Simulation summary

rhombohedral Ti<sub>2</sub>InS [R-3m] / r2SCAN+SOC / DOS within ~0.4 eV of E<sub>F</sub> 0.801 states/eV per atom
NdPd3S4 [Pm-3n], neutral Nd vacancy, 32-atom cell / DFT (PBEsol) / mean outward displacement of first-shell atoms from the defect site 0.045 Å / maximum change in position of a host atom 0.045 Å
trigonal TiNbMn<sub>4</sub> [P-3m1] / HISS (remark: doubtful: the cells may be in different spin or electronic states, so their differences needn't come from the stated change) / atomic volume 12.3 Å³/atom
monoclinic UFe₈Al₄ intermetallic [#12], neutral U-on-Fe antisite (site 1 of 2), 26-atom host supercell, chemical potentials taken from the elemental phases / PET-OMat-S (machine-learned potential) / E<sub>form</sub> 1.07 eV
monoclinic Cs<sub>2</sub>BaCd<sub>2</sub>S<sub>4</sub> [C2/m] / hybrid DFT (HSE06) / calculated band gap 2.74 eV
monoclinic In<sub>5</sub>AlAs<sub>6</sub> [Pm], neutral Al<sub>In</sub> (site 4 of 5), periodic cell with 24 atoms / DFT-LDA / calculated energy gap between occupied and unoccupied states 0.000 eV
orthorhombic RuAgO<sub>3</sub> [Pmmm] / DFT (PBEsol) / DOS within ~0.4 eV of E<sub>F</sub> 0.593 states/eV per atom
trigonal Ti<sub>5</sub>V<sub>3</sub>Al<sub>2</sub>N<sub>6</sub> [P3m1] / DFT (PBEsol) / DOS within ~0.4 eV of E<sub>F</sub> 0.515 states/eV per atom / G<sub>H</sub> 151.6 GPa / Hill Young's modulus E<sub>H</sub> 369.8 GPa / second-order elastic constant C<sub>11</sub> 424.9 GPa / second-order elastic constant C<sub>12</sub> 126.7 GPa / second-order elastic constant C<sub>13</sub> 122.7 GPa
tetragonal Al<sub>2</sub>CO [I-42d], neutral H<sub>i</sub>, 32-atom supercell, elemental reference states / hybrid DFT (HSE06) (remark: doubtful: it includes the strain energy of another functional's geometry) / E<sub>form</sub> 2.15 eV
tetragonal Ba<sub>2</sub>Ag<sub>3</sub>GaSn<sub>4</sub> [P-4m2], In<sub>Ag</sub> (4-fold site), on 1 of 12 sublattice sites / DFT (PBEsol) / substitution energy E<sub>sub</sub> -0.18 eV
cubic PrAu₂In intermetallic [#225], (110) slab, 5.0 Å thin film / DFT (r2SCAN) / workfunction 3.16 eV
orthorhombic Tl<sub>3</sub>FeCl<sub>5</sub> [Fmmm], neutral v<sub>Tl</sub> (9-fold site), 36-atom supercell, elemental reference states / hybrid DFT (HSE06) (remark: doubtful: it includes the strain energy of another functional's geometry) / E<sub>form</sub> 2.06 eV